vacuum-separated ZrO₂ (011) slab containing 8 cation layers and constructed from the monoclinic structure (space group P21/c), with 3 HCl taken up on each face per 38 Å² cell / one-shot HSE06 on r2SCAN+rVV10 orbitals and geometries (remark: not checked against measurements; sensitive to the arrangement of H) / change in ionization potential relative to the bare film (from the bulk VBM, averaged over both surfaces): 1.72 eV
free-standing (101) slab of polar orthorhombic (Pca21) Hf₀.₅Zr₀.₅O₂ with 8 cation layers, polar axis c, Hf and Zr in alternate planes, with 1 × (NH2⁻ added on the positive face and H⁺ added on the negative face) per 37 Å² cell / one-shot HSE06 on r2SCAN+rVV10 orbitals and geometries (remark: not checked against measurements; sensitive to the arrangement of H) / change in ionization potential relative to the bare film (from the bulk VBM, averaged over both surfaces): -0.36 eV
free-standing (100) slab of polar orthorhombic (Pca21) HfO₂ with 6 cation layers, polar axis c, with 4 H2O taken up on each face per 25 Å² cell / one-shot HSE06 on r2SCAN+rVV10 orbitals and geometries (remark: not checked against measurements; some molecules are loosely bound and turn easily; sensitive to the arrangement of H) / change in ionization potential relative to the bare film (from the bulk VBM, averaged over both surfaces): -2.41 eV
free-standing slab model of the anatase (I41/amd) TiO₂ (100) surface containing 8 cation layers, 2×1 cell, with 4 H2O taken up on each face per 72 Å² cell / one-shot HSE06 on r2SCAN+rVV10 orbitals and geometries (remark: not checked against measurements; sensitive to the arrangement of H) / change in ionization potential relative to the bare film (from the bulk VBM, averaged over both surfaces): -0.72 eV
a free-standing (001) film of 6 cation layers cut from θ (C2/m) Al2O3, indexed on a 11.8 × 2.9 × 5.6 Å cell, 2×1 cell, with 2 H2O taken up on each face per 34 Å² cell / one-shot HSE06 on r2SCAN+rVV10 orbitals and geometries (remark: not checked against measurements; sensitive to the arrangement of H) / change in ionization potential relative to the bare film (from the bulk VBM, averaged over both surfaces): -1.21 eV